DFT results

At the r²SCAN level, the (0001) surface of YNi4B (P6/mmm) (ending in 3 Ni over YB2) shows a WF of 4.87 eV.
At the r²SCAN level, the (100) surface of TiCuSi (Pnma, No. 62) (outermost layer Ti, subsurface Cu) shows a WF of 2.85 eV.
At the r2SCAN+rVV10 level, the (10-10) surface of Y6FeSb2 (P-62m, No. 189) (outermost layer Y, subsurface Sb and Y) shows a WF of 3.12 eV.
According to r²SCAN, the (100) surface of Hf2Al (I4/mcm, No. 140) (outermost layer Hf, subsurface Al) has a WF of 3.24 eV.
According to r²SCAN, the (010) surface of Li2Nd2Si3 (Cmcm, No. 63) (outermost layer Nd, subsurface 2 Si) has a WF of 2.33 eV.
At the r²SCAN level, the (100) surface of Ta5Nb4Fe (P4/mmm, No. 123) (outermost layer Nb4Fe, subsurface 5 Ta) shows a WF of 3.56 eV.
At the r²SCAN level, the (10-10) surface of hexagonal YPdAl (outermost layer Y, subsurface Pd) shows a WF of 2.95 eV.
At the r²SCAN level, the (0001) surface of ErMgPd (P-62m, No. 189) (outermost layer Mg3Pd2, subsurface Er3Pd) shows a WF of 3.48 eV.
According to r²SCAN, the (101) surface of ThCr2Si2-type ScCo2Si2 (outermost layer Sc, subsurface Co) has a WF of 3.13 eV.
At the r²SCAN level, the (211) surface of LaCu2O4 (I41/a) (ending in Cu over O) shows a WF of 4.53 eV.
At the r²SCAN level, the (010) surface of Sc6Zn5Sn (Cmmm, No. 65) (outermost layer Sc2ZnSn, subsurface Zn) shows a WF of 4.17 eV.
At the r²SCAN level, the (210) surface of MgRu2Ga2 (P4/mbm, No. 127) (outermost layer Mg, subsurface Ga) shows a WF of 3.82 eV.